Simulation summary

Ba3MoO6 [P21/c] / r2SCANh / formation energy -2.77 eV/atom
rhombohedral Ba<sub>2</sub>LaN<sub>2</sub> [R-3m] / r2SCAN meta-GGA / formation energy -0.94 eV/atom
rhombohedral Hf<sub>3</sub>Cu<sub>3</sub>Sn<sub>3</sub>Sb [R3c] / r2SCAN+rVV10 / formation energy -0.25 eV/atom
tetragonal La<sub>4</sub>Ga<sub>2</sub>O [I4/mmm] / r2SCAN meta-GGA / formation energy -1.23 eV/atom
monoclinic sodium metaniobate (NaNbO<sub>3</sub>) [P2/c] / r2SCAN meta-GGA / formation energy -2.68 eV/atom; vs measured: NaNbO3 (Pbcm): formation enthalpy -1315.9 kJ/mol (298 K)
monoclinic Bi<sub>9</sub>AuNb<sub>4</sub>W<sub>4</sub>O<sub>36</sub> [Pm] / r2SCAN meta-GGA / formation energy -2.01 eV/atom
rhombohedral CuVMo<sub>3</sub>S<sub>8</sub> [R3m] / r2SCAN meta-GGA / formation energy -0.86 eV/atom
Li4HgCdSn2S8 [P1] / r2SCAN+rVV10 / formation energy -0.90 eV/atom
triclinic CsAlAs<sub>2</sub>S<sub>5</sub> [P1] / r2SCAN meta-GGA / formation energy -0.79 eV/atom
hexagonal YSi<sub>3</sub> [P-6m2] / r2SCAN meta-GGA / formation energy -0.35 eV/atom
orthorhombic GdSeI [Pmmn] / r2SCAN+rVV10 / formation energy -1.91 eV/atom
triclinic NaLiBi<sub>2</sub>O<sub>6</sub> [P-1] / r2SCAN+rVV10 / formation energy -1.32 eV/atom
hexagonal Tc<sub>3</sub>Pd<sub>4</sub> [P6<sub>3</sub>/m] / r2SCAN meta-GGA / formation energy -0.10 eV/atom
CuAl2PN4 [I-4] / r2SCAN meta-GGA / formation energy -0.94 eV/atom
orthorhombic NiIrSi<sub>2</sub> [Pmn2<sub>1</sub>] / r2SCAN meta-GGA / formation energy -0.64 eV/atom
trigonal Mg<sub>5</sub>Sn<sub>2</sub>Se<sub>3</sub>I<sub>8</sub> [P-3m1] / r2SCAN+rVV10 / formation energy -1.06 eV/atom